formula; symmetry; case; functional; remark; result
Sr2CaBN3; P4/mmm; -; DFT (PBEsol); -; electron effective mass m* 0.29 m0
Zr4TiC5; C2/m; Sc substituting for Zr (site 1 of 2), 1 in 12; DFT (r2SCAN); -; ΔE_sub 1.0 eV
NiRhZn2; Fm-3m; -; DFT (PBEsol); -; "density of states N(E) averaged over approximately E_F ± 0.2 eV 0.349 states/eV per atom; ⟨v_F⟩ 5.439 10⁵ m/s"
HfZrSn; P-62m; (10-10) surface, 20.0 Å film; r²SCAN+SOC; -; WF 3.9 eV
(100)-oriented ordered AgTe0.5S0.5 surface; Cmc2_1; thickness t = 8.9 Å; DFT (r2SCAN); -; ionization potential (IP) 5.1 eV
HfZrTi3N5; I4mm; C substituting for N (next to 1 Hf, 4 Ti and 1 Zr), 4% C; hybrid DFT (HSE06); doubtful: the cells may differ in a second way, such as a distortion that only some of them made, so their differences needn't come from the stated change; density of states N(E) averaged over approximately E_F ± 0.4 eV 0.257 states/eV per atom
C3NTi3V; R3m; -; PET-OMAD-S (machine-learned potential); -; E_f -1.1 eV/atom
(100)-oriented MgRhZr surface; P4/nmm; thickness t = 6.5 Å; hybrid DFT (HSE06); -; calculated E_g 0.0 eV